Calculated properties

K6SrCl8 (#225) by r2SCAN+rVV10 shifted to the HSE06 gap → E_onset (direct absorption, α = 10/μm) 7.41 eV, α_dir(589 nm) 0.00 per μm, ideal solar cell efficiency η (thickness L = 0.5 μm, direct absorption) 0.0 %
K4H3Cl (#65) by r2SCAN with spin–orbit coupling → SOC-corrected r2SCAN band gap 4.14 eV
La2Pd5Cu2In (P4/mbm) by r²SCAN → cell volume per atom 18.3 Å³/atom
Co2HfIn (#123) by r²SCAN → cell volume per atom 15.7 Å³/atom